Computed values

Within ωB97M-V/C-PCM//B3LYP-D4, HBr-mediated Al–O bond scission in the Al₂O₃ model cluster Al(OH)₂(H₂O)-OAl(OH)₂(H₂O) in water (3 further explicit waters, etchant at 1 mol/L, its parts already together, an alternative to the lowest path found, a path on which the metal first binds the new group) (remark: this method missed its lab check; the metal has fewer neighbors than in many solids, so may react far more easily than its film; the metal may hold too few waters; ωB97M-V's barriers on metals are below measured ones; forms with a further bridge, which can be much lower, were left out) is found to have a maximum Gibbs energy rise from the reactants or any minimum to a later transition state at 25 °C of 46.8 kJ mol⁻¹. Within a collision-limit estimate on PBE0-D3(BJ), the gas-phase reaction AlH2Cl → AlH2 + Cl (remark: not checked against measurements) is found to have a log10 of an upper bound on the high-pressure rate constant in s⁻¹ at 200 °C of -37.5, a log10 of an upper bound on the high-pressure rate constant in s⁻¹ at 300 °C of -28.1 and a log10 of an upper bound on the high-pressure rate constant in s⁻¹ at 400 °C of -21.5. Within LAK with a full core hole on r2SCAN geometries, an O atom (neighbours Zn at 1.91 Å (which has 4 O), Ga at 1.94 Å (5 O), In at 2.06 Å (5 O)) in low-density amorphous InGaZnO₄ (5.53 g/cm³) (defect-free, quenched sample 1, 1 eV broadening, energy scale calibrated to ZnO's measured peak) (remark: such values missed their lab check; a learned potential made the glass) is found to have an O K-edge onset energy (σ = 0.25 Mb) of 531.11 eV, an O K-edge XAS intensity-weighted average energy (IWAE, 528–548 eV) of 538.59 eV, a position of the 1st of 5 absorption peaks at the O K edge of 534.5 eV, an energy of the 2nd of 5 maxima in the oxygen K-edge X-ray absorption spectrum of 538.9 eV, an energy position of peak 3 of 5 in the O K-edge absorption spectrum of 541.4 eV and a position of the 4th of 5 absorption peaks at the O K edge of 544.0 eV. The Ti(La) defect in A-type La₂O₃ (in its lowest form at each charge) was studied in DD-r2SCAN (remark: not checked against measurements), where its V_rel (q = 0) equals -4.2 Å^3. A C atom (bonded to 3 H and Hf) of gaseous methoxo(methyl)bis(methylcyclopentadienyl)hafnium (Hf(MeCp)2Me(OMe)) (isolated molecule) was studied in PBEsol ΔSCF on r2SCAN+rVV10 geometries (remark: its lab check passed, but lacked some of these elements), where its C 1s core ionization energy (vacuum-level reference, calibrated using one measured peak) equals 288.31 eV and its carbon 1s core-electron binding energy shift (ΔCEBE) from C bonded to 4 H in gaseous CH₄ equals -2.53 eV. Within CCSD(T)//ωB97X-D3(BJ), the reaction AlCl₂(AsH₃)(g) + e⁻ → AlCl₂⁺(g) + AsH₃(g) + 2e⁻ (remark: not checked against measurements) is found to have a reaction threshold energy from thermochemistry at 0 K of 8.21 eV. Within r2SCAN-D4//ωB97X-D3(BJ), the gas-phase ion-pair formation e⁻ + ZnCl(iPr-amd) → Zn(iPr-amd)⁺ + Cl⁻ + e⁻ (iPr-amd: N,N'-diisopropylacetamidinato) (remark: not checked against measurements) is found to have a reaction threshold energy from thermochemistry at 0 K of 7.54 eV. Within HSE06 on r2SCAN geometries, an O atom (neighbours Ga at 1.86 Å (which has 3 O), In at 2.10 Å (5 O), In at 2.16 Å (5 O); 3.18 Å from the defect) at an O vacancy holding one H (charge 0; as H on metal; the missing O was bonded to 2 In and 1 Ga; nearest metals In at 1.9 Å, In at 2.0 Å, Ga at 2.7 Å, In at 3.4 Å and In at 3.6 Å) in a-InGaO (In:Ga = 2:1) (remark: a learned potential made the glass; it may ionize in a larger cell; this form is never the stable one in HSE06) is found to have a s-projected atomic spin population (PAW sphere) of 0.005 electrons and an on-site p spin magnetisation within the PAW radius of 0.063 electrons. Within HSE06 at r2SCAN's lattice, the Ge(Si)-C(N) complex in beta-Si₃N₄ (charge +1, C1 symmetry, atom: the defect's C, with 1 N, 2 Si and 1 Ge as neighbours) is found to have an Einstein wavenumber ν̃_E in the stiffest direction with the remaining atoms held fixed of 822 cm^-1. the reaction SiH2OH* → SiHOH* + H* on Mo(321) was studied in harmonic transition-state theory on rev-vdW-DF2 (remark: this method missed its lab check on barriers), where its lg(k_fwd/s⁻¹) at 200 °C equals 12.9, its lg(k_fwd/s⁻¹) at 300 °C equals 13.0, its lg(k_fwd/s⁻¹) at 400 °C equals 13.0 and its common logarithm of the rate constant of the back reaction in s⁻¹ per site, at 300 °C and unit coverages equals 9.0. the gas-phase ligand-exchange reaction Co(CH₂CHCH₂)(CO)₃ + BH₃ → CoH(CO)₃ + BH₂CH₂CHCH₂ was studied in ωB97M-V//ωB97X-D3(BJ) (remark: not checked against measurements), where its relative enthalpy ΔH of the singlet TS in step 1 of 2 at 298 K (separated reactants as zero) equals 42.9 kJ mol⁻¹. Ti-site Al in amorphous Ti₄₇N₃₃O₂₀ (mean over sites) was studied in PBEsol on r2SCAN geometries (remark: not checked against measurements; a learned potential made the glass; sites were chosen for an easy hop of the host's atom), where its vacancy exchange barrier with a neighboring Ti vacancy equals 0.41 eV.